formula	space group	functional	result
MnScGaS$_4$	Pnma, orthorhombic	r²SCAN	per-axis rms displacement of Mn atoms from equilibrium at 298 K 0.117 Å; per-axis rms displacement of Sc atoms from equilibrium at 298 K 0.092 Å; per-axis rms displacement of Ga atoms from equilibrium at 298 K 0.095 Å; per-axis rms displacement of S atoms from equilibrium at 298 K 0.094 Å
Zn4TeSe3	R3m	r2SCAN+rVV10	per-axis rms displacement of Zn atoms from equilibrium at 298 K 0.116 Å; per-axis rms displacement of Te atoms from equilibrium at 298 K 0.103 Å; per-axis rms displacement of Se atoms from equilibrium at 298 K 0.099 Å
Bi$_2$Sn$_4$Se$_7$	C2/m, monoclinic	r2SCAN+rVV10	per-axis rms displacement of Bi atoms from equilibrium at 298 K 0.125 Å; per-axis rms displacement of Sn atoms from equilibrium at 298 K 0.128 Å; per-axis rms displacement of Se atoms from equilibrium at 298 K 0.127 Å
Cr$_3$BO$_6$	Pnma, orthorhombic	r2SCAN+U	per-axis rms displacement of Cr atoms from equilibrium at 298 K 0.052 Å; per-axis rms displacement of B atoms from equilibrium at 298 K 0.059 Å; per-axis rms displacement of O atoms from equilibrium at 298 K 0.062 Å
PdP2	C2/c	r²SCAN	per-axis rms displacement of Pd atoms from equilibrium at 298 K 0.069 Å; per-axis rms displacement of P atoms from equilibrium at 298 K 0.070 Å
CaCu$_3$O$_4$	Pm-3n, cubic	r²SCAN	per-axis rms displacement of Ca atoms from equilibrium at 298 K 0.068 Å; per-axis rms displacement of Cu atoms from equilibrium at 298 K 0.067 Å; per-axis rms displacement of O atoms from equilibrium at 298 K 0.074 Å
CuAl$_3$As$_2$Se$_2$	P-4m2, tetragonal	r²SCAN	per-axis rms displacement of Cu atoms from equilibrium at 298 K 0.131 Å; per-axis rms displacement of Al atoms from equilibrium at 298 K 0.094 Å; per-axis rms displacement of As atoms from equilibrium at 298 K 0.087 Å; per-axis rms displacement of Se atoms from equilibrium at 298 K 0.095 Å
FeCuSb	P4/nmm, tetragonal	r²SCAN	per-axis rms displacement of Fe atoms from equilibrium at 298 K 0.084 Å; per-axis rms displacement of Cu atoms from equilibrium at 298 K 0.096 Å; per-axis rms displacement of Sb atoms from equilibrium at 298 K 0.080 Å
NiRhBO$_5$	P-1, triclinic	r2SCAN+U	per-axis rms displacement of Ni atoms from equilibrium at 298 K 0.069 Å; per-axis rms displacement of Rh atoms from equilibrium at 298 K 0.050 Å; per-axis rms displacement of B atoms from equilibrium at 298 K 0.065 Å; per-axis rms displacement of O atoms from equilibrium at 298 K 0.070 Å
LaPd3S4	Pm-3n	r²SCAN	per-axis rms displacement of La atoms from equilibrium at 298 K 0.086 Å; per-axis rms displacement of Pd atoms from equilibrium at 298 K 0.092 Å; per-axis rms displacement of S atoms from equilibrium at 298 K 0.084 Å
GaAlAsP	R3m	r²SCAN	per-axis rms displacement of Ga atoms from equilibrium at 298 K 0.087 Å; per-axis rms displacement of Al atoms from equilibrium at 298 K 0.088 Å; per-axis rms displacement of As atoms from equilibrium at 298 K 0.082 Å; per-axis rms displacement of P atoms from equilibrium at 298 K 0.081 Å
Zn$_3$GaB$_6$PO$_{12}$	R3m, rhombohedral	r²SCAN	per-axis rms displacement of Zn atoms from equilibrium at 298 K 0.073 Å; per-axis rms displacement of Ga atoms from equilibrium at 298 K 0.064 Å; per-axis rms displacement of B atoms from equilibrium at 298 K 0.061 Å; per-axis rms displacement of P atoms from equilibrium at 298 K 0.071 Å; per-axis rms displacement of O atoms from equilibrium at 298 K 0.066 Å
NaAsS$_2$	P2$_1$/c, monoclinic	r²SCAN	per-axis rms displacement of Na atoms from equilibrium at 298 K 0.161 Å; per-axis rms displacement of As atoms from equilibrium at 298 K 0.136 Å; per-axis rms displacement of S atoms from equilibrium at 298 K 0.142 Å
CaMg$_3$O$_4$	Cmmm, orthorhombic	r²SCAN	per-axis rms displacement of Ca atoms from equilibrium at 298 K 0.060 Å; per-axis rms displacement of Mg atoms from equilibrium at 298 K 0.071 Å; per-axis rms displacement of O atoms from equilibrium at 298 K 0.069 Å
corkite (PbFe$_3$(PO$_4$)(SO$_4$)(OH)$_6$)	-	r2SCAN+U	per-axis rms displacement of Pb atoms from equilibrium at 298 K 0.158 Å; per-axis rms displacement of Fe atoms from equilibrium at 298 K 0.079 Å; per-axis rms displacement of H atoms from equilibrium at 298 K 0.147 Å; per-axis rms displacement of P atoms from equilibrium at 298 K 0.077 Å; per-axis rms displacement of S atoms from equilibrium at 298 K 0.075 Å; per-axis rms displacement of O atoms from equilibrium at 298 K 0.098 Å
Ni$_{20}$Ga$_3$B$_6$	Fm-3m, cubic	r²SCAN	per-axis rms displacement of Ni atoms from equilibrium at 298 K 0.067 Å; per-axis rms displacement of Ga atoms from equilibrium at 298 K 0.083 Å; per-axis rms displacement of B atoms from equilibrium at 298 K 0.072 Å
Li2In2SiS6	Cc	r²SCAN	per-axis rms displacement of Li atoms from equilibrium at 298 K 0.171 Å; per-axis rms displacement of In atoms from equilibrium at 298 K 0.117 Å; per-axis rms displacement of Si atoms from equilibrium at 298 K 0.099 Å; per-axis rms displacement of S atoms from equilibrium at 298 K 0.121 Å
Cu$_2$Ti$_3$O$_8$	C2/m, monoclinic	r²SCAN	per-axis rms displacement of Cu atoms from equilibrium at 298 K 0.081 Å; per-axis rms displacement of Ti atoms from equilibrium at 298 K 0.101 Å; per-axis rms displacement of O atoms from equilibrium at 298 K 0.076 Å
RbBO2	R-3c	r²SCAN	per-axis rms displacement of Rb atoms from equilibrium at 298 K 0.140 Å; per-axis rms displacement of B atoms from equilibrium at 298 K 0.124 Å; per-axis rms displacement of O atoms from equilibrium at 298 K 0.143 Å
Mn3O4	Pbcm	r2SCAN+U	per-axis rms displacement of Mn atoms from equilibrium at 298 K 0.074 Å; per-axis rms displacement of O atoms from equilibrium at 298 K 0.079 Å
indium(II) sulfide	C2/m, monoclinic	r2SCAN+rVV10	per-axis rms displacement of In atoms from equilibrium at 298 K 0.116 Å; per-axis rms displacement of S atoms from equilibrium at 298 K 0.108 Å
pyrochlore-type PbTcO$_3$	-	r²SCAN	per-axis rms displacement of Pb atoms from equilibrium at 298 K 0.116 Å; per-axis rms displacement of Tc atoms from equilibrium at 298 K 0.055 Å; per-axis rms displacement of O atoms from equilibrium at 298 K 0.080 Å
Sr$_2$MnO$_3$F	P4/nmm, tetragonal	r2SCAN+U	per-axis rms displacement of Sr atoms from equilibrium at 298 K 0.078 Å; per-axis rms displacement of Mn atoms from equilibrium at 298 K 0.061 Å; per-axis rms displacement of O atoms from equilibrium at 298 K 0.087 Å; per-axis rms displacement of F atoms from equilibrium at 298 K 0.140 Å
AlSnO(BO3)	Pnma	r²SCAN	per-axis rms displacement of Al atoms from equilibrium at 298 K 0.065 Å; per-axis rms displacement of Sn atoms from equilibrium at 298 K 0.074 Å; per-axis rms displacement of B atoms from equilibrium at 298 K 0.069 Å; per-axis rms displacement of O atoms from equilibrium at 298 K 0.075 Å